We ran DFT-r2SCAN on ordered Hg$_{0.5}$Zn$_{0.5}$Se$_{0.75}$Te$_{0.25}$ (Cm, No. 8) (-1.2% biaxial strain in the (001) plane) and found that its calculated band gap is 0.22 eV.

When tetragonal Cs2MgPbTe4 (I-42m) is calculated with LDA+SOC (remark: without LO-TO splitting), the highest zone-center phonon is 237 cm-1.

When CuNb$_{6}$Ni$_{2}$Pt$_{3}$ (C2/m, No. 12) is calculated with PET-OMat-S (machine-learned potential), the shear modulus (Hill average) is 81.91 GPa, the Young's modulus (Hill average) is 215.3 GPa, the highest zone-centre vibration of the computed cell is 255.9 cm⁻¹, the energy of mixing from Nb2PtNi and Nb2PtCu in the P4/mmm structure is -0.170 meV/atom, the Poisson's ratio (Hill average) is 0.314 and the longitudinal speed of sound in a polycrystal is 5.080 km/s.

When AuBC$_{4}$N$_{4}$ (P$\bar{4}$3m, No. 215) is calculated with DFT-HSE06, the calculated band gap is 5.37 eV.